Computed values

Σ7(321)[1̄11] symmetric tilt GB of CsCl-type NiAl with S replacing Al, 1.09 at/nm² of solute by r²SCAN -> minimum S-Ni distance 2.26 Å, minimum S-Al distance 2.57 Å, dilation normal to the GB plane relative to the clean GB 0.02 Å
S substituting for Si at the (101) twin boundary in MnP-type NiSi, 1.98 solute atoms per nm² by r²SCAN (remark: a lower structure may exist) -> minimum S-Ni distance 2.16 Å, minimum S-Si distance 2.73 Å, Bader charge of the S solute -0.67 e, dilation normal to the GB plane relative to the clean GB 0.05 Å